First-principles data

Q: What does DFT-PBEsol give for Cs₂AgAuCl₂F₄ (Fmmm, No. 69) (remark: doubtful: the cell and its end members may not have kept one structure)?
A: The formation energy referenced to the I4/mmm phases of Cs₂AgAuF₆ and Cs₂AgAuCl₆ is 25.90 meV/atom.